DFT results

Crystal & Case & Functional & Remark & Shortest adsorbate–surface Ru–Co distance [angstrom] & Shortest adsorbate–surface C–Co distance [angstrom] & Shortest adsorbate–surface H–Co distance [angstrom] & Maximum adsorption-induced Ru–C bond length change [angstrom] & Largest change in C-C bond length on adsorption [angstrom] & Maximum adsorption-induced C–H bond length change [angstrom] \\
\hline
(2,4-dimethylpentadienyl)(ethylcyclopentadienyl)ruthenium adsorbed on bare Co(0001) & coverage 0.68 per nm², intact & r2SCAN+rVV10 & partly dissociated, with a bond stretched by over 18%; at best metastable, as a reacted form is lower in r2SCAN+rVV10 & 2.43 & 2.05 & 1.87 & 1.762 & 0.084 & 0.057 \\